Simulation summary

wurtzite zinc monoxide in P6₃mc, No. 186, S-vacancy pair (S(O)–V(O)), charge +1, spin 1/2, about Cs symmetry, nucleus: S with 4 Zn at 2.24 to 2.30 Å, part of the defect, 2.24 Å from the atom with the most spin by DFT-HSE06 (remark: this charge is never the stable one; the isotropic part lacks core polarization) → ³³S HFC tensor principal component (smallest in magnitude) 14.3 MHz, ³³S A-tensor eigenvalue with the middle absolute value 14.3 MHz, ³³S principal hyperfine coupling constant of largest magnitude 29.2 MHz
α-quartz silicon(IV) oxide, S-Zr pair (S(O)–Zr(Si)), charge +1, spin 1/2, about C1 symmetry, nucleus: S with 1 Si at 2.13 Å and 1 Zr at 2.75 Å, part of the defect and with the most spin by DFT-HSE06 (remark: the isotropic part lacks core polarization) → ³³S HFC tensor principal component (smallest in magnitude) -64.0 MHz, ³³S A-tensor eigenvalue with the middle absolute value -65.7 MHz, ³³S principal hyperfine coupling constant of largest magnitude 187 MHz
4H-carborundum, Mg-S pair (Mg(Si)–S(C)), 4H polytype, charge +1, spin 1/2, on the quasi-cubic site of C and the quasi-cubic site of Si, about C1 symmetry, nucleus: S with 3 Si at 2.16 to 2.17 Å and 1 Mg at 2.36 Å, part of the defect, 3.29 Å from the atom with the most spin by DFT-HSE06 (remark: the isotropic part lacks core polarization) → ³³S HFC tensor principal component (smallest in magnitude) -2.46 MHz, ³³S A-tensor eigenvalue with the middle absolute value -4.11 MHz, ³³S principal hyperfine coupling constant of largest magnitude -4.31 MHz